Computed values

DFT (r2SCAN) run on dichromium carbide (Pbcn, #60) finished: density = 6.08 g/cm³, energy above competing phases = 5 meV/atom, cohesive energy = 4.86 eV/atom, states at Fermi level = 0.49 per eV per atom
DFT (r2SCAN) run on Ta₂MnAl₃ (Cmcm, #63) finished: volume = 15.2 Å³/atom